First-principles data

According to PBE+D3(BJ), calcium nitride chloride (Ca<sub>2</sub>NCl) [P-3m1, No. 164] has a volume of 18.7 Å³ per atom.
At the r²SCAN level, ThRu<sub>2</sub>Ge<sub>2</sub> [I4/mmm, No. 139] (+0.8% uniaxial deformation along [110]) shows a volume of 18.3 Å³ per atom.
According to GGA-PBE, Ge<sub>5</sub>SnN<sub>8</sub> [R-3m, No. 166] (remark: doubtful) has a hole mass (harmonic mean over directions) of 0.837 m_e.
According to GGA-PBE, Ti<sub>2</sub>AlN<sub>3</sub> [C2/m, No. 12] has an elastic Debye temperature of 956.5 K.